First-principles data

hexagonal Al<sub>2</sub>C (No. 194), Zn atom occupying an Al lattice site (Zn<sub>Al</sub>), 1 in 36
functional: r²SCAN+SOC
electronic DOS in a window of about ±0.4 eV centered on the Fermi energy: 0.078 states/eV per atom